CaMgCu2P2 (P-3m1) was studied in PET-OMAD-S (machine-learned potential), where its lowest optical phonon frequency at Γ (imaginary shown as negative) equals 105.9 1/cm. Within HSE06 hybrid DFT, HfTiV3Mo2 (C2/m) (remark: doubtful: the reference from which the result counts may be unsound) is found to have a ΔH_mix relative to Ti2V3Mo2 (R-3m) and Hf2V3Mo2 (R-3m) of 11.75 meV per atom. Cd5Se2Te3 (Cm) was studied in DFT-LDA, where its calculated max. energy gap near E_F equals 0.259 eV and its calculated HOMO-LUMO energy gap ΔE_HL equals 0.259 eV. As measured, CdSe0.4Te0.6 (alloy) has a band gap of 1.32 eV (minimum of gap versus composition). Within MACE-MPA-0 (machine-learned potential), a BaMn3As3(0001) slab (P63/m) (6.1 Å thick layer) is found to have a surface energy γ of 0.93 J/m2. A substitutional Ge impurity at the In site (Ge_In) in AgInHfS4 (Imma) (1 out of 4) was studied in rev-vdW-DF2, where its calculated max. energy gap near E_F equals 0.545 eV and its calculated HOMO-LUMO energy gap ΔE_HL equals 0.000 eV. a Cd2HgTe3(100) slab (Imm2) (9.2 Å thick layer) was studied in HSE06 hybrid DFT, where its EA equals 3.80 eV. Within DFT (PBEsol), a neutral Si vacancy in Ge5Si2 (Imma) (28-atom cell, Si-rich) (remark: doubtful: a label or description may not fit the structure that was computed) is found to have a formation energy E_f of 2.11 eV. ordered La2PtPdAs1.5P0.5 (Imm2) was studied in r2SCAN meta-GGA, where its average volume per atom equals 22.2 Å³/atom. Within PET-OMat-S (machine-learned potential), Ni5O8 (C2/m) (remark: not the ground state) is found to have a bulk elastic modulus of 113 GPa. La8Ge3Se5 (R-3m) was studied in r2SCAN+SOC, where its density of states N(E) averaged over approximately E_F ± 0.4 eV equals 0.287 states/eV per atom. RbLi2YCl6 (R-3) was studied in HSE06 hybrid DFT, where its calculated max. energy gap near E_F equals 6.741 eV and its calculated HOMO-LUMO energy gap ΔE_HL equals 6.741 eV. Within v2-sregTM, a neutral vacancy on the Rb sublattice (V_Rb) (16-fold site) in Rb5Hg19 (I4/m) (24-site supercell) is found to have a density of states N(E) averaged over approximately E_F ± 0.4 eV of 0.353 states/eV per atom. The (100) surface of LaYBC2 (I4mm) (7.5 Å film) was studied in HSE06 hybrid DFT (remark: doubtful: it includes the strain energy of another functional's geometry), where its surface energy γ equals 1.36 J/m2. A neutral vacancy on the Sb sublattice (V_Sb) in a sheet of SbSe2 (48-site supercell) was studied in r2SCAN meta-GGA, where its electron work function equals 5.43 eV. Within r2SCAN+D3(BJ), a substitutional Nb impurity at the Hf site (Nb_Hf) in HfZr2SnSe8 (P-3m1) (1 out of 4) (remark: doubtful) is found to have a net magnetic moment of the simulation cell (spin only) of 1 μ_B. A substitutional Li impurity at the Cu site (Li_Cu) in PdCu4Sb (F-43m) (1 out of 16) was studied in r2SCAN+rVV10 (remark: doubtful: it includes the strain energy of another functional's geometry), where its substitution energy E_sub equals -0.40 eV.